At the ωB97M(2)//PBE0-D3(BJ) level, the gas-phase reaction Al(CH3CH(CH2)CH3)2(Me-amd) → Al(CH3CH(CH2)CH3)2 + Me-amd (Me-amd: N,N'-dimethylacetamidinate) (remark: not checked against measurements) shows a ΔH_298K of reaction of 507.7 kJ/mol.
According to ωB97M-V//ωB97X-D3(BJ), the dissociation of CF$_{2}$CFCF$_{2}$⁺ into C$_{2}$F$_{3}$ and CF$_{2}$⁺ in the gas phase (parent molecule: pentafluoroallyl radical) (remark: not checked against measurements) has a dissociation energy at 0 K of 6.93 eV.
According to r2SCAN+rVV10, zinc blende ZnO with Li on 4.17% of the cation sites and In on 4.17% of the cation sites (stress-free, one quasi-random Zn44Li2In2O48 cell) has a mean Bader net atomic charge on zinc of 1.28 e, a mean Bader net atomic charge on indium of 1.81 e, a mean Bader net atomic charge on lithium of 0.89 e and a mean Bader net atomic charge on oxygen of -1.28 e.
According to r2SCAN on r2SCAN+rVV10 geometries, an O atom (bonded to C) of intact adsorbed CO on clean CoSi$_{2}$(111) surface with Si–Co–Si trilayer termination (adsorbed at an areal density of 0.91/nm²) has a Q$_{Bader}$ of O (ground state) of -1.12 e, a Bader charge on O in the core-hole state, including the charge of the hole of -0.71 e and a screening electrons gained by the adsorbate with the core hole (Bader count, which overstates charge transfer) of 0.91.
According to LAK on r2SCAN geometries, a Ga atom (bonded to 4 O at 1.80 to 1.92 Å) in amorphous InGaZnO4 (cooled at 270 K/ps) (defect-free, quenched sample 3) (remark: such values missed their lab check; a learned potential made the glass) has a nuclear quadrupole coupling constant C_Q of ⁷¹Ga of 19.8 MHz.
At the RPBE on rescaled r2SCAN geometries level, a freestanding 1.05-nm-thick (100)-oriented thin film of IrAl in Pm$\bar{3}$m (7 atomic planes, top and bottom surfaces terminated by aluminum) shows a maximum atomic magnetic moment of 0.14 μB, a lowest site magnetic moment (largest moment taken as positive) of 0.00 μB and a summed site magnetic moments Σm_i per 7-atom cell of 0.51 μB.
At the r2SCAN+rVV10//rev-vdW-DF2 level, CH$_{3}$CCH on a tetragonal MoSi$_{2}$(110) surface terminated by both Mo and Si atoms (remark: the same calculation in rev-vdW-DF2 missed its lab check) shows an adsorption energy E$_{ads}$ (negative = bound) of -3.16 eV and a formation energy w.r.t. CH$_{4}$(g) + H$_{2}$(g) of 2.15 eV.
At the ωB97X-D3(BJ) level, gaseous GeCl4(NH3) (name: amminetetrachlorogermanium) shows a distance from the Ge centre to the nearest ligand Cl atom of 2.154 Å, a center-to-ligand d$_{max}$(Ge–Cl) of 2.169 Å, a Ge–N distance of 2.218 Å, a smallest angle between two Ge–Cl bonds at the same Ge atom of 97 degrees, a max. bond angle Cl-Ge-Cl of 118 degrees and a smallest ∠(Cl–Ge–N) of 83 degrees.
At the PBE0-D3(BJ)/SMD//B3LYP-D4 level, the Si–N bond-breaking reaction between H$_{3}$PO$_{4}$ and Si(NH$_{2}$)$_{2}$F-NHSiH$_{3}$ (silicon nitride in the cluster approximation) under aqueous conditions (no further explicit waters, etchant at 1 mol/L, associative path) (remark: this method missed its lab check; probably overstates the barrier, as another protonated group would leave first; ωB97M-V's Si-N barriers are far below those from measured etch rates) shows a Gibbs free energy of activation ΔG‡ at 25 °C for the greatest climb from the reactants or any previously reached minimum (whether or not on the path) of 54.7 kJ/mol and a log10 of the per-bond transition state theory rate in s⁻¹ at 25 °C in 1 M etchant of 3.2.
At the HSE06 on r2SCAN geometries level, an In atom (neighbours O at 2.13, 2.13, 2.14, 2.17 and 2.19 Å; nearest metal In at 3.22 Å; 4.53 Å from the defect) at an O vacancy (charge +1; the missing O was bonded to 2 Ga and 1 Zn; nearest metals Ga at 1.8 Å, Zn at 2.0 Å, In at 2.5 Å, Ga at 3.0 Å and Zn at 3.2 Å) in amorphous In-Ga-Zn oxide (In:Ga:Zn = 2:3:1) (remark: a learned potential made the glass; it may ionize in a larger cell; this form is never the stable one in HSE06) shows a s-projected atomic spin population (PAW sphere) of 0.006 electrons, a p-projected spin density integrated over the atomic PAW sphere of 0.002 electrons and a d spin density integrated over the atom's PAW sphere of 0.001 electrons.
At the RPBE//rev-vdW-DF2 level, CHOH_ads on ruthenium (10$\bar{1}$5) (remark: the same calculation in rev-vdW-DF2 missed its lab check) shows an E$_{form}$ (ref. CH$_{4}$(g), H$_{2}$O(g), H$_{2}$(g)) of 1.50 eV.
According to HSE06, a Rh interstitial defect (Rh$_\text{i}$) in beta-Si$_{3}$N$_{4}$ in P6$_{3}$/m (ground-state structure at each charge state q) (remark: the supercell may bias an open shell's anisotropy; not checked against measurements) has a formation energy change ΔE$_{form}$ at the VBM for defect charge +1 and a -1.5% hydrostatic change in cell volume of 72 meV, a formation energy change ΔE$_{form}$ at the VBM for defect charge +1 and a +1.5% hydrostatic change in cell volume of -68 meV, a formation energy at -2% (001) biaxial strain relative to the unstrained crystal, charge state +1, Fermi level at the valence band maximum of 180 meV, a formation energy at +2% (001) biaxial strain relative to the unstrained crystal, charge state +1, Fermi level at the valence band maximum of -131 meV, a strain-induced shift in formation energy for the lowest-energy defect orientation, uniaxial stress along [100], -1% strain, q = +1, E$_{F}$ = E$_{VBM}$ of 29 meV and a strain-induced shift in formation energy for the lowest-energy defect orientation, uniaxial stress along [100], +1% strain, q = +1, E$_{F}$ = E$_{VBM}$ of -16 meV.
According to LAK on r2SCAN geometries, an O atom (bonded to 1 In and 2 Ga at 1.80 to 2.21 Å) in a-In–Ga–Zn–O with cation ratio In:Ga:Zn = 1:3:2 (quenched structure 2, no defects) (remark: such values missed their lab check; a learned potential made the glass) has a ¹⁷O quadrupolar coupling constant C_Q of 5.14 MHz.
At the r2SCAN+rVV10 on r2SCAN geometries level, an interstitial Bi atom in amorphous hydrogenated silicon carbonitride, a-SiCN:H, containing 39 at.% H (q = +1 e, Fermi level in mid-gap, arithmetic mean over the global-minimum sites of the cells) (remark: not checked against measurements; the glass is a bond-switching model; the glass settled further in some cells) shows a heat of solution relative to bulk Bi of 2.50 eV and an E$_{sol}$ (ref. free Bi atom) of -0.05 eV.
According to LC-ωPBE-D3(BJ)/SMD//B3LYP-D4, the aqueous cleavage of the Si-O bond of Si(OSiH3)(OH)F-OSiH3 (a cluster model of SiO2) by H3PO4 (3 further explicit waters, etchant at 1 mol/L, associative path) (remark: this method missed its lab check) has a maximum Gibbs energy rise from the reactants or any minimum to a later transition state at 25 °C of 54.9 kJ/mol and a log10 of the per-bond transition state theory rate in s⁻¹ at 25 °C in 1 M etchant of 3.2.
At the LAK on r2SCAN geometries level, a Zn atom (bonded to 4 O at 1.94 to 2.08 Å) in amorphous In-Ga-Zn oxide (In:Ga:Zn = 4:1:1) (defect-free, quenched sample 3) (remark: such values missed their lab check; a learned potential made the glass) shows a ⁶⁷Zn C_Q of 14.9 MHz.
According to transition-state theory with Eckart tunneling on ωB97M-V//ωB97X-D3(BJ), the gas-phase reaction HfCpCl3 + Si(NH2)(OSiH3)3 → Hf(NH2)CpCl2 + SiCl(OSiH3)3 (second reactant: a molecular model of an amino group on oxide; surface modeled: silicon oxynitride) (remark: not checked against measurements; another of the model's groups binds in the highest saddle, which may lie too low) has a log10 of the per-collision reaction probability at 100 °C in the high-pressure limit of -13.4, a log10 of the per-collision reaction probability at 200 °C in the high-pressure limit of -12.7, a log10 of the per-collision reaction probability at 300 °C in the high-pressure limit of -12.2 and a log10 of the per-collision reaction probability at 400 °C in the high-pressure limit of -11.8.
According to RPBE//rev-vdW-DF2, CHNH$_{2}$_ads on platinum (111) (remark: the same calculation in rev-vdW-DF2 missed its lab check) has an E$_{form}$ (ref. CH$_{4}$(g), NH$_{3}$(g), H$_{2}$(g)) of 1.46 eV.
According to r2SCAN+rVV10, CoCp2 adsorbed on Si(100)-(2×1), with one H on each dimer atom (associative (non-dissociative) adsorption at 0.85 nm⁻²) (remark: the gap nearly closes, so it's sensitive to the cell and method) has a closest nonbonded contact between adsorbate Co and surface H of 3.30 Å, a largest adsorption-induced change in Co-C bond length of -0.046 Å and a largest-magnitude change in C-C bond length on adsorption (signed) of -0.024 Å.
According to r²SCAN, the Si_Cu–Si_Cu defect pair in Cu in Fm$\bar{3}$m (108 atoms in the defect-free supercell) (remark: this method missed its lab check on indium's pairs in Cu and Ag; may not be converged with the k-mesh) has an E$_{b}$ of the most stable configuration found (E$_{b}$ > 0 for attraction) of 0.007 eV.
According to PBEsol, interstitial O diffusion in Ta in Im$\bar{3}$m (path: the lowest for long-range travel) (remark: this method missed its lab check) has a ΔV$_{m}$ (> 0 if the migration barrier rises under compression) of 2.8 Å3, a lowest slope of migration energy vs. tensile biaxial strain in the (110) plane among hop orientations of -45 meV/%, a dE_m/dε for in-plane biaxial strain, (110) plane (ε > 0 in tension, max. over orientations) of -15 meV/%, a minimum strain derivative of the migration barrier over orientations, uniaxial stress along [100] (tensile strain positive) of -23 meV/% and a maximum strain derivative of the migration barrier over orientations, uniaxial stress along [100] (tensile strain positive) of 17 meV/%.
At the HSE06 level, a substitutional Pt impurity at the In site (Pt$_\text{In}$) in zinc-blende InAs (remark: this method missed its lab check on levels) shows a ZPL (h⁺ capture at q = 0) of 0.25 eV, a relaxation energy for hole capture in charge state 0 of 0.14 eV, an avg. phonon energy (h⁺ capture at q = 0) of 17 meV, a Huang–Rhys factor S (lower bound, hole capture, q = 0) of 8.3 and a classical barrier height E$_{b}$ for nonradiative h⁺ capture at q = 0 of 0.02 eV.
According to PBE0-D3(BJ) on r2SCAN+rVV10 geometries, the reaction Al-O + H2O → Al-OH + H-O of one molecule with one Al-O bond in Al$_{3}$O$_{3}$N with an amorphous structure (for a single 1.74 Å bond selected for its low transition-state energy, attacked Al coordinated by 3 O and 1 N, leaving O by 3 Al at 117° and 126° to that bond) (remark: barely checked against measurements; a learned potential made the glass; other bonds change too; probably about 0.2 eV too low, to judge by coupled cluster on molecules; the search is unsure in glasses with a metal; includes the molecule's move from another atom, where it may react more easily; the attacked bond doesn't fully break) has a ΔE‡ relative to the molecule's lowest minimum beside the bond of 0.73 eV.
According to collision-limit rate theory on CCSD(T)//ωB97X-D3(BJ), gas-phase ligand exchange between IrH(CO)4 and AlCl3 to form IrCl(CO)4 and AlHCl2 (remark: not checked against measurements; no saddle was found, and the real rate may be far lower; one step's saddle wasn't found in DFT) has a log10 k$_{∞}$ at 100 °C (upper limit, k$_{∞}$ in cm³ molecule⁻¹ s⁻¹) of -30.4, a log10 k$_{∞}$ at 200 °C (upper limit, k$_{∞}$ in cm³ molecule⁻¹ s⁻¹) of -25.9, a log10 k$_{∞}$ at 300 °C (upper limit, k$_{∞}$ in cm³ molecule⁻¹ s⁻¹) of -22.9 and a log10 k$_{∞}$ at 400 °C (upper limit, k$_{∞}$ in cm³ molecule⁻¹ s⁻¹) of -20.8.